Calculated properties

At the HSE06 level, CsRb3Te2Cl8Br4 (P-4m2) shows a density of 3.349 g/cc, an avg. NN distance rNN of 2.852 Å, an a-axis length of 7.602 Å, a unit-cell parameter c of 10.71 Å, an avg. distance from Cs to its 12 NNs of 3.823 Å and an avg. distance from Rb to its 12 NNs of 3.789 Å. According to r2SCAN, Y4NiPd2PtAs4 (Pm) has a density of 7.906 g/cc, an avg. NN distance rNN of 2.617 Å, an a-axis length of 7.325 Å, a b lattice parameter of 4.225 Å, a unit-cell parameter c of 7.614 Å and an angle between the a and c axes of the conventional cell of 90.01 degrees.